Simulation summary

optB88-vdW//rev-vdW-DF2 run on SiH₄* → SiH₃* + H* on Mo(110) precovered with 6.2 I/nm², surface cell area 1.12 nm² (remark: the same calculation in rev-vdW-DF2 missed its lab check on clean surfaces' barriers; any barrier to entering the layer is left out; the saddle is mainly another motion than the bond's breaking) finished: energy of the transition state relative to the gas-phase reactant = -0.13 eV